{"formula": "Ba2LaGaSe5", "sg": "Ima2, No. 46", "case": "(1 1 0) facet", "xc": "r2SCAN meta-GGA", "surface energy [J/m²]": 0.53}
{"formula": "AgGe2AsP2", "sg": "Cmc2_1, No. 36", "case": "(1 0 0) facet", "xc": "r2SCAN+rVV10", "surface energy [J/m²]": 0.70}
{"formula": "Ba2PtTiO6", "sg": "Fm-3m", "case": "(211) surface", "xc": "r2SCAN meta-GGA", "remark": "may be polar", "surface energy [J/m²]": 2.08}
{"formula": "Rh3Bi2", "sg": "R-3m, No. 166", "case": "(01-18) facet", "xc": "r2SCAN meta-GGA", "surface energy [J/m²]": 1.01}
{"formula": "Ta3Ru", "sg": "Fm-3m, No. 225", "case": "(1 1 1) facet", "xc": "r2SCAN meta-GGA", "surface energy [J/m²]": 3.10}
{"formula": "HfZrO", "sg": "P31m, No. 157", "case": "(11-21) facet", "xc": "r2SCAN meta-GGA", "surface energy [J/m²]": 1.77}
{"formula": "CaZnO2", "sg": "P3m1, No. 156", "case": "(01-12) facet", "xc": "r2SCAN meta-GGA", "surface energy [J/m²]": 1.01}
{"formula": "TaIr", "sg": "Pmma, No. 51", "case": "(0 1 1) facet", "xc": "r2SCAN meta-GGA", "surface energy [J/m²]": 2.68}
{"formula": "Mn3RhPd2", "sg": "C2/m", "case": "(310) surface", "xc": "r2SCAN meta-GGA", "surface energy [J/m²]": 1.74}
{"formula": "PtB (platinum monoboride)", "sg": "P6_3/mmc, No. 194", "case": "(10-11) facet", "xc": "r2SCAN meta-GGA", "surface energy [J/m²]": 0.36}
{"formula": "AlP", "sg": "P42/mnm", "case": "(301) surface", "xc": "r2SCAN meta-GGA", "surface energy [J/m²]": 0.84}
{"formula": "delafossite CuRhO2", "sg": "R-3m, No. 166", "case": "(11-23) facet", "xc": "r2SCAN+rVV10", "surface energy [J/m²]": 1.84}
{"formula": "YNbB4", "sg": "P6/mmm, No. 191", "case": "(11-24) facet", "xc": "r2SCAN meta-GGA", "surface energy [J/m²]": 2.58}
{"formula": "GeSi7C8", "sg": "P3m1, No. 156", "case": "(11-20) facet", "xc": "r2SCAN meta-GGA", "surface energy [J/m²]": 2.75}
{"formula": "CsIO3 (cesium iodate)", "sg": "R3m, No. 160", "case": "(01-11) facet", "xc": "r2SCAN+rVV10", "surface energy [J/m²]": 0.47}
{"formula": "Ge4MoO11", "sg": "P-1", "case": "(100) surface", "xc": "DFT (PBEsol)", "surface energy [J/m²]": 0.40}
{"formula": "Mn3Ni2Zn", "sg": "P-3m1, No. 164", "case": "(10-10) facet", "xc": "r2SCAN meta-GGA", "surface energy [J/m²]": 1.80}
{"formula": "Cu3ScS4", "sg": "I-42m, No. 121", "case": "(1 0 2) facet", "xc": "r2SCAN meta-GGA", "surface energy [J/m²]": 0.38}
{"formula": "La3CdRh4O14", "sg": "C2", "case": "(001) surface", "xc": "r2SCAN meta-GGA", "surface energy [J/m²]": 1.01}
{"formula": "Rb6Cr7Te10", "sg": "Amm2, No. 38", "case": "(0 1 0) facet", "xc": "r2SCAN meta-GGA", "surface energy [J/m²]": 0.11}
{"formula": "CsRbSiO3", "sg": "C2/m, No. 12", "case": "(0 0 1) facet", "xc": "r2SCAN meta-GGA", "surface energy [J/m²]": 0.26}
{"formula": "TlAgS", "sg": "Pnma, No. 62", "case": "(1 0 0) facet", "xc": "r2SCAN meta-GGA", "surface energy [J/m²]": 0.22}
{"formula": "(C2H6)(CH4)(HCl)2(PBrF2)", "sg": "P-1, No. 2", "case": "(2 0 -1) facet", "xc": "r2SCAN+rVV10", "remark": "perhaps lowered by a distortion", "surface energy [J/m²]": 0.08}
{"formula": "YZrO3", "sg": "C2, No. 5", "case": "(0 1 1) facet", "xc": "r2SCAN meta-GGA", "remark": "may be polar", "surface energy [J/m²]": 0.98}